Calculated properties

crystal  system  theory  remark  result
amorphous SiO$_2$ with 4.1 OH/nm²  reaction O-H* + Ru(EtCp)2 → O-Ru(EtCp)* + EtCpH (Ru(EtCp)2 = bis(ethylcyclopentadienyl)ruthenium) at a full inhibitor layer of 1,2,4-triazole (bound by triazole + OH* → C2H2N3* + H2O; 3.4 per nm²), less one molecule per cell,, at a gas pressure of 10 Pa, in a 1.45 nm² simulation cell  transition-state theory on ωB97M-V//r2SCAN+rVV10  not checked against measurements; one patch of a glass that a learned potential made; the slab has a lower form; with estimated vibrations  Arrhenius activation energy E$_a$ with the adsorbed state as initial state, T = 250 °C 2.40 eV; lg(k/s⁻¹) for the reaction starting from the adsorbed state, 250 °C -12.1; log10 of the rate constant of the reverse reaction in s⁻¹ at 250 °C 4.1; E$_a$ for desorption of the gaseous product (Arrhenius, 250 °C) 1.15 eV; 250 °C desorption rate constant of the gaseous product, as log10(k/s⁻¹) 6.7; log10 of the reaction probability per surface collision at 250 °C -22.0
amorphous HfO$_2$ with 6.7 OH/nm²  reaction [C5H7O2]* + HfCl4 → Cl* + [C5H7O2]HfCl3* at a full inhibitor layer of acetylacetone (enol) (bound by Hacac + OH* → C5H7O2* + H2O; 3.3 per nm²), at a gas pressure of 10 Pa, in a 1.19 nm² simulation cell  transition-state theory on rev-vdW-DF2//r2SCAN+rVV10  not checked against measurements; from a constrained structure, not a true saddle; one patch of a glass that a learned potential made; the top may be a constrained point on the way into the layer; with estimated vibrations  Arrhenius activation energy E$_a$ with the adsorbed state as initial state, T = 250 °C 0.20 eV; lg(k/s⁻¹) for the reaction starting from the adsorbed state, 250 °C 11.5; lg(r$_f$ / s⁻¹) per site, reverse reaction excluded, T = 250 °C 0.5
a-Si$_3$N$_4$ with 4.3 NH$_2$/nm² and 4.3 NH/nm²  reaction [CH2O3S]H* + RuO4 → [CH2O3S]ORuO2(OH)* at a full inhibitor layer of methanesulfonic acid (bound by MeSO3H + NH2* → CH3SO3* + NH3; 3.4 per nm²), at a gas pressure of 10 Pa, in a 1.16 nm² simulation cell  transition-state theory on rev-vdW-DF2//r2SCAN+rVV10  not checked against measurements; an unconfirmed saddle; its edge-sharing tetrahedra may be unusually reactive; one patch of a glass that a learned potential made; the slab has a lower form; with estimated vibrations  Arrhenius activation energy E$_a$ with the adsorbed state as initial state, T = 250 °C 1.56 eV; lg(k/s⁻¹) for the reaction starting from the adsorbed state, 250 °C -3.7; log10 of the rate constant of the reverse reaction in s⁻¹ at 250 °C -4.0; log10 of the reaction probability per surface collision at 250 °C -16.0
bare Ru(0001) surface  reaction Hf(NMe2)4 → C8H23HfN4* + H* (by C-H scission; Hf(NMe2)4 = tetrakis(dimethylamido)hafnium) at a full inhibitor layer of methanethiol (bound by MeSH → CH3S* + ½ H2; 6.3 per nm²), at a gas pressure of 10 Pa, in a 1.57 nm² simulation cell  transition-state theory on r2SCAN+rVV10  not checked against measurements; with estimated vibrations  Arrhenius activation energy E$_a$ with the adsorbed state as initial state, T = 250 °C 1.48 eV; log10 of the pre-exponential factor for the reaction from the adsorbed state in s⁻¹ at 250 °C 8.6; lg(k/s⁻¹) for the reaction starting from the adsorbed state, 250 °C -5.6; log10 of the rate constant of the reverse reaction in s⁻¹ at 250 °C 5.8; log10 of the reaction probability per surface collision at 250 °C -18.8
amorphous Al$_2$O$_3$ with 7.2 OH/nm²  reaction O-H* + WOCl4 → O-WOCl3* + HCl, at a gas pressure of 10 Pa, in a 1.11 nm² simulation cell  transition-state theory on HSE06-D3(BJ)//r2SCAN+rVV10  r2SCAN+rVV10 missed its lab check on sticking probabilities; a higher saddle may lie on the way; includes a surface proton's move; one patch of a glass that a learned potential made; other bonds change too; the slab has a lower form  Arrhenius activation energy E$_a$ with the adsorbed state as initial state, T = 250 °C 0.32 eV; lg(k/s⁻¹) for the reaction starting from the adsorbed state, 250 °C 10.2
bare Mo(110) surface  reaction Ru(tmm)(CO)3 → C7H5O3Ru* + H* (by C-H scission; Ru(tmm)(CO)3 = tricarbonyl(trimethylenemethane)ruthenium) at a full inhibitor layer of acetylacetone (enol) (bound by Hacac → C5H7O2* + ½ H2; 3.3 per nm²), less one molecule per cell,, at a gas pressure of 10 Pa, in a 1.54 nm² simulation cell  transition-state theory on r2SCAN+rVV10  not checked against measurements; with estimated vibrations  Arrhenius activation energy E$_a$ with the adsorbed state as initial state, T = 250 °C 0.80 eV; log10 of the pre-exponential factor for the reaction from the adsorbed state in s⁻¹ at 250 °C 13.1; lg(k/s⁻¹) for the reaction starting from the adsorbed state, 250 °C 5.4; log10 of the rate constant of the reverse reaction in s⁻¹ at 250 °C 1.6; log10 of the reaction probability per surface collision at 250 °C -6.7
clean TiN(100)  reaction [C4H9S]* + WCl5 → Cl* + [C4H9S]WCl4 at a full inhibitor layer of butanethiol (bound by BuSH → C4H9S* + ½ H2; 5.6 per nm²), at a gas pressure of 10 Pa, in a 1.78 nm² simulation cell  transition-state theory on rev-vdW-DF2//r2SCAN+rVV10  not checked against measurements; from a constrained structure, not a true saddle; other bonds change too; the reference layer relaxed to a lower form; the top may be a constrained point on the way into the layer; with estimated vibrations  Arrhenius activation energy E$_a$ with the adsorbed state as initial state, T = 400 °C 2.94 eV; lg(k/s⁻¹) for the reaction starting from the adsorbed state, 400 °C -9.8; log10 of the reaction probability per surface collision at 400 °C -23.7
bare W(110) surface  reaction Mo(CO)6 → Mo(CO)5* + CO* at a full inhibitor layer of benzaldehyde (bound by benzaldehyde → C7H5O* + ½ H2; 2.0 per nm²), at a gas pressure of 10 Pa, in a 1.48 nm² simulation cell  transition-state theory on rev-vdW-DF2//r2SCAN+rVV10  not checked against measurements; from a constrained structure, not a true saddle; with estimated vibrations  Arrhenius activation energy E$_a$ with the adsorbed state as initial state, T = 250 °C 0.74 eV; lg(k/s⁻¹) for the reaction starting from the adsorbed state, 250 °C 6.0; log10 of the rate constant of the reverse reaction in s⁻¹ at 250 °C -3.0; log10 of the reaction probability per surface collision at 250 °C -9.7